Computed values

SrHf(AsO4)2 (space group C2/m) | r²SCAN | C$_{46}$ -14.9 GPa
YBi(BO3)2 (space group R-3) | r²SCAN | C$_{11}$ 250 GPa | C$_{12}$ 113 GPa | C$_{13}$ 106 GPa | C$_{33}$ 149 GPa | C$_{44}$ 58.0 GPa | C$_{14}$ 27.1 GPa